r²SCAN-D4//ωB97X-D3(BJ) gives the vapor-phase conversion of SiH₃N(CH₃)₂ and SnCl₄ into SiH₂ClN(CH₃)₂ and SnHCl₃ by exchange of ligands (remark: not checked against measurements) an enthalpy of reaction at 298 K of -44.7 kJ mol⁻¹. CCSD(T)//ωB97X-D3(BJ) predicts that the protolytic elimination of HCl from VCl₄ + HI to form VCl₃I in the gas phase (remark: the same calculation in ωB97M-V missed its lab check on transition metals' reaction enthalpies) has an enthalpy of reaction at 298 K of -5.3 kJ mol⁻¹.